{"compound": "cubic platinum", "space_group": "No. 225", "system": "V_Pt at the (111) ISF", "method": "RPBE on r2SCAN geometries", "remark": "not checked against measurements", "segregation energy (on the site nearest the fault plane, negative if bound) [eV]": 0.075, "segregation energy (on the lowest site near the fault, negative if bound) [eV]": -0.035}
{"compound": "N on O's site in amorphous In-Zn oxide (In:Zn = 1:2)", "system": "at an O site originally bonded to Zn at 1.95 Å, Zn at 1.98 Å, In at 2.17 Å, In at 2.28 Å, Fermi level at the conduction band minimum, against ½N2 and ½O2", "method": "DD-PBE0", "remark": "a learned potential made the glass; not checked against measurements, and a related check on crystals missed; one site in one model", "formation energy (charge +1) [eV]": 5.68, "formation energy (charge -1) [eV]": 4.35}